Simulation summary

| compound | symmetry | system | method | average DOS within approximately ±0.4 eV of the Fermi level [states/eV per atom] |
|---|---|---|---|---|
| La2BiO2 | I4/mmm | Cd substitutional on Bi, substituted fraction x = 1/5 | r²SCAN+rVV10+SOC | 0.207 |
| tungsten diarsenide (WAs2) | C2/m | - | mBEEF | 0.385 |
| Sc4Sb3Se | Pmm2 | S substitutional on Se, substituted fraction x = 1/4 | HSE06 hybrid DFT | 0.312 |
| Zr3AlC2 MAX phase | - | - | r²SCAN+D3(BJ)+SOC | 0.270 |